Computed values

crystal & case & theory & remark & migration barrier of the pair of substitutional Ar and a vacancy on Rh sites (along [-101]) [eV] & migration barrier of the pair of substitutional Ar and a vacancy on Rh sites (along [1-21]) [eV] \\
\hline
diffusion of Ar along the coincidence interface between Rh(111) and Ti-terminated TiN(111) & coincidence-site match of 16:13 surface cells, θ = 13.9°, TiN strain -0.4%, -0.4% & r2SCAN & this method missed its lab check; an idealized interface & 2.26 & 2.26 \\